{"compound": "CrHf2N3", "space_group": "Immm, #71", "system": "(001) facet, 13.8 Å film", "method": "HSEsol", "remark": "doubtful: it includes the strain energy of another functional's geometry", "surface energy [J/m2]": 3.11}
{"compound": "ordered K0.6Na0.4I", "space_group": "Immm, #71", "system": "(010) facet, 3.4 Å film", "method": "r2SCAN+D3(BJ)-ATM", "surface energy [J/m2]": 0.17}
{"compound": "CoZrHfSi2", "space_group": "C2/m, #12", "system": "(010) facet, 3.8 Å film", "method": "PET-OMat-S (machine-learned potential)", "surface energy [J/m2]": 2.24}
{"compound": "ZnMg2O3", "space_group": "Cmc2_1, #36", "system": "(110) facet, 9.8 Å film", "method": "HSEsol", "remark": "doubtful: it includes the strain energy of another functional's geometry", "surface energy [J/m2]": 1.33}
{"compound": "PtY2Te", "space_group": "R-3m, #166", "system": "(11-20) facet, 10.2 Å film", "method": "r2SCAN", "surface energy [J/m2]": 1.00}
{"compound": "CoRh2Se6", "space_group": "C2/m, #12", "system": "(110) facet, 10.7 Å film", "method": "MACE-MPA-0 (machine-learned potential)", "surface energy [J/m2]": 0.83}
{"compound": "Ga3RhLa", "space_group": "I4mm, #107", "system": "(100) facet, 4.3 Å film", "method": "r2SCAN+SOC", "remark": "doubtful: it includes the strain energy of another functional's geometry", "surface energy [J/m2]": 1.23}
{"compound": "Pb4SnSSe4", "space_group": "C2/m", "system": "(010) surface, 8.5 Å film", "method": "r2SCAN", "surface energy [J/m2]": 0.26}
{"compound": "calcium dioxide", "space_group": "Pna2_1, #33", "system": "(010) facet, 3.6 Å film", "method": "PET-OMat-S (machine-learned potential)", "surface energy [J/m2]": 0.86}
{"compound": "SnAuPd4", "space_group": "C2/m, #12", "system": "(010) facet, 7.9 Å film", "method": "LDA", "remark": "doubtful: it includes the strain energy of another functional's geometry", "surface energy [J/m2]": 1.89}
{"compound": "Sc3S2", "space_group": "R-3m", "system": "(11-20) surface, 7.1 Å film", "method": "PBEsol", "surface energy [J/m2]": 1.26}
{"compound": "pyrite-type SiN2", "system": "(110) facet, 7.9 Å film", "method": "r2SCAN", "surface energy [J/m2]": 4.75}
{"compound": "CuPd2Fe", "space_group": "I4/mmm, #139", "system": "(100) facet, 3.9 Å film", "method": "HSE06", "remark": "doubtful: it includes the strain energy of another functional's geometry", "surface energy [J/m2]": 1.56}
{"compound": "Fe3Cr3GeAs2", "space_group": "P-62m, #189", "system": "(10-10) facet, 15.3 Å film", "method": "HSE06", "remark": "doubtful: it includes the strain energy of another functional's geometry", "surface energy [J/m2]": 0.61}
{"compound": "HgCs2F6", "space_group": "Fm-3m, #225", "system": "(110) facet, 12.8 Å film", "method": "r2SCAN", "surface energy [J/m2]": 0.14}
{"compound": "In2K3Br5", "space_group": "I4/mmm, #139", "system": "(110) facet, 6.5 Å film", "method": "PBEsol", "surface energy [J/m2]": 0.09}
{"compound": "NbTi8", "space_group": "I4/mmm, #139", "system": "(001) facet, 6.0 Å film", "method": "PBEsol", "surface energy [J/m2]": 1.82}
{"compound": "Cu5Ag", "space_group": "Amm2, #38", "system": "(010) facet, 5.3 Å film", "method": "MACE-MPA-0 (machine-learned potential)", "surface energy [J/m2]": 1.21}
{"compound": "SrPtWO6", "space_group": "P312", "system": "(11-20) surface, 5.2 Å film", "method": "HSE06", "remark": "doubtful: a missing or small moment may come from starting with too little spin, or none", "surface energy [J/m2]": 0.87}
{"compound": "NbLaPO", "space_group": "P4/nmm, #129", "system": "(100) facet, 8.0 Å film", "method": "SevenNet-l3i5 (machine-learned potential)", "surface energy [J/m2]": 1.07}
{"compound": "Np2Se5", "space_group": "P4_2/nmc, #137", "system": "(001) facet, 10.3 Å film", "method": "rVV10", "remark": "doubtful: it includes the strain energy of another functional's geometry", "surface energy [J/m2]": 0.52}
{"compound": "Al2W3Ti3", "space_group": "R32, #155", "system": "(10-10) facet, 10.2 Å film", "method": "BEEF-vdW", "remark": "doubtful: it includes the strain energy of another functional's geometry", "surface energy [J/m2]": 2.32}
{"compound": "AlZnTi2", "space_group": "P4/mmm, #123", "system": "(110) facet, 7.9 Å film", "method": "LDA", "remark": "doubtful: it includes the strain energy of another functional's geometry", "surface energy [J/m2]": 2.17}
{"compound": "RhSbO4", "space_group": "P2_1/c, #14", "system": "(010) facet, 9.2 Å film", "method": "BLYP", "remark": "doubtful: it includes the strain energy of another functional's geometry", "surface energy [J/m2]": 0.93}